Calculated properties

Mo thermal ALD process Mo(C6H6)(CO)3/HI/H2 on Mo(110), doses: 10 Pa for 2 s then 100 Pa for 10 s then 100 Pa for 10 s, with 5 s purges / a mean-field microkinetic model on RPBE//rev-vdW-DF2 (worse than guessing on published processes) (remark: this model missed its lab check; the model has no sink for the precursor's carbon, so any that stays limits growth; self-limited growth, with solid C favoured; the precursor alone deposits more if its residues can form a compound; not yet steady; growth that counts as self-limited may still rise with the dose) / net Mo growth per cycle at 300 °C 1.1 atoms/nm²
fluorine at the Σ13 (431) symmetric tilt boundary about the [-111] axis in fcc copper, taking the place of copper atoms, 3.07 solute atoms per square nanometre / LAK + Landauer transport (remark: the same calculation in r2SCAN missed its lab check on pure metals' clean boundaries; may not be converged) / change in specific resistance relative to the clean grain boundary 0.323 fΩ m² / specific resistance (resistance × area) 0.470 fΩ m² / average reflection probability R 35.2 % / Landauer–Büttiker conductance per unit area 0.7482 ×10¹⁵ S/m²
atomic I adsorbed on Si-terminated tetragonal WSi2(112) precovered with 14.5 Si per nm², 1.24 nm² cell / rev-vdW-DF2 (remark: this method missed its lab check on clean surfaces; the search may have missed a lower arrangement of the layer) / chemisorption or physisorption energy (negative if bound) -2.78 eV / shift in adsorption energy vs. the clean surface (positive if weaker) -0.03 eV
thermal ALD of Ti5Si3 on Si/Ti-terminated Ti5Si3(0001) from TiCl4, then Si2Cl6, then H2, doses: 10 Pa for 2 s then 100 Pa for 10 s then 100 Pa for 10 s, with 5 s purges / a mean-field microkinetic model on rev-vdW-DF2 (worse than guessing on published processes) (remark: this model missed its lab check; some by-products' volatility is assumed; no growth of Ti5Si3, with solid TiCl3 favoured; that may be false, as this functional puts deposition too far uphill) / net Si growth per cycle at 100 °C 0.00 atoms/nm² / net Ti growth per cycle at 100 °C 0.00 atoms/nm²
Si-substituted BAs (F-43m, 1.56% Si occupancy on the As site, 5.7×10²⁰ cm⁻³), periodic neutral impurities, r2SCAN lattice of the undoped host, spin-orbit coupling neglected / r2SCAN (remark: the same calculation in HSE06 missed its lab check) / calculated ΔEg (undoped host, same hole density, jellium background) 0.009 eV / optical mass of the pristine host at the same hole density with compensating jellium 0.327 m₀ / ħω_p (unscreened, undoped host with jellium background, equal hole density) 1.55 eV
rhombohedral PZT 50/50 (space group R3m, #160), arsenic replacing oxygen (AsO), site 9b, coordination shell 1 Zr + 1 Ti + 1 Pb, d_avg = 2.19 Å / r2SCAN / nearest-neighbour As–O distance, charge state +7 1.71 Å / displacement of As from the lattice site in charge state +7 2.87 Å
AlN (wurtzite), Mg content 8.33% and Ti content 8.33% of cation sites, (0001) film, +2% biaxial strain, Al40Mg4Ti4N48 SQS cell, homogeneous polarization switching via the h-BN-like structure / r2SCAN+rVV10 / average displacement of the anions with respect to the cations 1.055 Å / effective charge per anion over the polarization reversal path -3.06 e
α-cristobalite SiO2(101) with 4.9 single silanols per nm², reaction O-WF5* + BH3 → O-WHF4* + BH2F (ligand swap with a co-reactant; following O-H* + WF6 → O-WF5* + HF; the grafted W is bonded to one O of the surface), 1.63 nm² cell / r2SCAN+rVV10 / zero-point energy correction to the activation energy from the adsorbed state 0.00 eV / ZPE correction to the apparent activation barrier, measured from the separated reactants 0.15 eV / ZPE(adsorbed state before reaction) − ZPE(separated reactants) 0.15 eV / ZPE(separated products) − ZPE(separated reactants) 0.07 eV
monoclinic zirconia (space group P2_1/c, #14), selenium replacing oxygen (SeO), oxygen site having 3 zirconium neighbours, mean distance 2.09 Å, excess of spin-up over spin-down worth 1 μB at charge +3 and 0 μB at charge +2 / HISS + one-dimensional multiphonon theory with HSE06 coupling (remark: it has rearranged away from the named sites; one charge is never the lowest (negative U); the host also self-traps holes; the repulsion is overstated; depends on where the coupling is taken; such values missed their lab check badly, and real capture can be far faster) / direct multiphonon hole capture cross-section at 300 K, charge state +2 2.7e-21 cm²
pre-reaction complex of the gas-phase oxidative addition Pt(CH3)2 + HBr → PtH(CH3)2Br, S = 0 / ωB97M-V//ωB97X-D3(BJ) (remark: not checked against measurements) / ΔH(298 K) relative to separated reactants -40.4 kJ mol⁻¹
aqueous cleavage of the Ge-O bond of Ge(GeH3)2(OH)-OGeH3 (a cluster model of germanium's native oxide) by acid hydrolysis with H3O⁺, 3 additional explicit water molecules, 1 M etchant, associative mechanism / B3LYP-D4/C-PCM (remark: this method missed its lab check) / increase in Gibbs energy at 25 °C across the pair of points setting the barrier in ωB97M-V 27.4 kJ mol⁻¹
In diffusion along the Σ5 (310)[001] symmetric tilt grain boundary in fcc Rh / RPBE (remark: the same calculation in r2SCAN missed its lab check; may depend on the cell's width) / sum of migration energy along [001] and any defect formation energy 1.84 eV / sum of migration energy along [1-30] and any defect formation energy 2.07 eV / activation energy in the easiest direction minus the bulk value -1.33 eV / lowest grain-boundary diffusion activation energy relative to bulk, including the segregation energy -2.01 eV
Sn-substituted AlAs (F-43m, 3.12% Sn occupancy on the Al site, 6.8×10²⁰ cm⁻³), periodic neutral impurities, r2SCAN lattice of the undoped host, spin-orbit coupling neglected / TASK on r2SCAN geometries (remark: not checked against measurements; dopant states pin the Fermi level, so the carrier count is an estimate) / mean energy of the majority-spin Sn s level in the conduction band (above the valence band edge) 2.45 eV / bottom of the majority-spin Sn s level in the conduction band (above the valence band edge) 2.23 eV / top of the majority-spin Sn s level in the conduction band (above the valence band edge) 2.52 eV / filling of the majority-spin Sn s level in the conduction band 79 % / share on Sn of the majority-spin Sn s level in the conduction band 31 %
the reaction SiH2I2* → SiH2I* + I* on Si-terminated NiSi2(111) precovered with 15.6 Ni per nm², 1.15 nm² cell / r2SCAN+rVV10//rev-vdW-DF2 (remark: not checked against measurements; an adsorbed state may be short-lived; it may split as it lands) / reaction energy with each species adsorbed separately -0.82 eV
zinc-blende aluminum arsenide, manganese replacing aluminum (MnAl), lowest-energy configuration for each charge state / DD-r2SCAN (remark: not checked against measurements) / lowest principal value of the force dipole tensor at defect charge q = 0 (positive when it dilates the crystal) -2.6 eV / middle principal value of the elastic dipole tensor Pij at q = 0 (positive = expands the crystal) 4.0 eV / largest eigenvalue of the defect force-dipole tensor at charge 0 (positive when the defect expands the lattice) 4.0 eV
diamond cubic silicon, germanium-tellurium pair (GeSi–TeSi), charge 0, atom: Si with 3 Si at 2.34 Å and 1 Te at 2.63 Å, 2.6 Å from the defect / PBEsol ΔSCF on r2SCAN geometries (remark: such values missed their lab check; one k-point can split like atoms by about 0.3 eV; the frozen core may make Si's shifts 10 to 20% too large; less sure, as charge may have moved towards the hole) / Si 2p core-electron binding energy shift (ΔCEBE) relative to the pristine lattice 0.33 eV
Hf at the coincidence interface of Ru(0001) with O-terminated α-quartz SiO2(0001), one solute atom per 0.82 nm², matched at 13:4 surface cells, rotated by 13.9°, SiO2 strained by -0.9% and -0.9% / RPBE (remark: not checked against measurements; an idealized interface, with no sites tried inside the SiO2) / impurity segregation energy from substitutional solution in bulk ruthenium, energetically most favourable site (negative if bound) -3.44 eV
reaction of TiBr4 with CH3CH2OH to form Ti(CH3CH2O)Br3 and HBr in the gas phase / ωB97X-D3(BJ) / Ti-O distance (new bond, first product) 1.71 Å / Mayer bond order of the first product's new titanium–oxygen bond 1.20 / Hirshfeld charge q(Ti) in the first product 0.40 e / new H–Br bond length in the second product 1.42 Å / Mayer bond order of the second product's new hydrogen–bromine bond 0.99
corundum (alumina), germanium-hafnium pair (GeAl–HfAl), lowest-energy configuration for each charge state / DD-r2SCAN (remark: not checked against measurements) / acceptor ionization energy (−1/0) 8.06 eV / rate of change with pressure of ET − EV for the (0/-1) level 22 meV/GPa / pressure coefficient of EC − ε(0/-1) 28 meV/GPa
β-Si3N4 (space group P63/m), Tc on Si's site, charge +1, spin 1, about Cs symmetry, nucleus: Tc with 4 N at 1.83 to 1.92 Å, part of the defect and with the most spin / HSE06 (remark: transition-metal guests' couplings missed their lab check; the orbital term is left out, and may be large) / ⁹⁹Tc HFC tensor principal component closest to zero -198 MHz / middle-magnitude principal component of the technetium-99 hyperfine interaction -283 MHz / ⁹⁹Tc hyperfine A-tensor eigenvalue with the largest absolute value -338 MHz / core-polarisation contribution to the ⁹⁹Tc Fermi contact term -68.9 MHz
O at an interstitial site in amorphous In-Ga oxide (In:Ga = 2:1 at. ratio), where the defect of charge 0 is a peroxide species, first O coordinated to Ga at 1.92 Å and In at 2.18 Å, second to In at 2.15 and 2.26 Å / r2SCAN (remark: a learned potential made the glass; not checked against measurements, and a related check on crystals missed; a single hole may be bound too weakly; one site in one model) / acceptor level (−1/0) below Ec 0.38 eV / double acceptor level (−2/−1) below Ec 0.95 eV / acceptor ionization energy (−1/0) 1.07 eV / double acceptor level (−2/−1) above Ev 0.50 eV
iodine loss from adsorbed SiH2I2 (SiH2I2* → SiH2I* + I*) on the Si-terminated C54-TiSi2(111) slab carrying 3.7 preadsorbed N(CH3)2/nm², surface cell area 1.36 nm² / optB88-vdW//rev-vdW-DF2 (remark: not checked against measurements; it may split as it lands) / reaction energy with each species adsorbed separately -0.39 eV
the aqueous oxidation of the Si-Ge bond of Si(GeH3)(OH)2-GeH3 (a cluster model of SiGe) by H2O2, 2 further explicit waters, etchant at 1 mol/L, an alternative to the lowest path found, one-step oxidation / PBE0-D3(BJ)/SMD//B3LYP-D4 (remark: this method missed its lab check; ωB97M-V's barriers for Ge and SiGe are far above those from measured etch rates) / Gibbs energy of activation at 25 °C taken as the largest increase from the reactants or any preceding minimum 86.1 kJ mol⁻¹
zincite (zinc oxide), nitrogen replacing oxygen (NO), defect conc. 1E20/cm3, q = +1, 2 unpaired e⁻, excl. free-carrier scattering / HSE06 (partly with r2SCAN force constants) + T-matrix and Boltzmann transport (remark: the same calculation in r2SCAN missed its lab check on dopants that give free carriers; the defect's scattering is probably a little low; leaves out scattering by the defect's spin or reorientation; from a small supercell, whose images affect the defect strongly; the longest shear waves are probably too slow) / average inverse relaxation time for phonon-defect scattering at 0.5 THz (force-constant change ΔK only) 0.64 ns⁻¹ / average inverse relaxation time for phonon-defect scattering at 1 THz (force-constant change ΔK only) 13 ns⁻¹